Simulation summary

amorphous InGaZnO4 of low density (4.75 g/cm³), O atom (bonded to 2 Ga and 1 Zn; 3.45 Å from the defect) at interstitial H (charge -1; as H on metal; nearest metals In at 1.7 Å, Ga at 2.8 Å, Ga at 3.5 Å and Zn at 3.7 Å) | DFT (r2SCAN) (remark: such values missed their lab check; a learned potential made the glass; usually not the lowest form at this charge) | ¹⁷O quadrupole coupling C_Q (eQV_zz/h): 4.82 MHz | asymmetry parameter of the nuclear quadrupole interaction: 0.66